VRh2Sn(100) surface (space group No. 139) (film thickness 4.0 Å) was studied in DFT-PBEsol, where its WF equals 4.64 eV.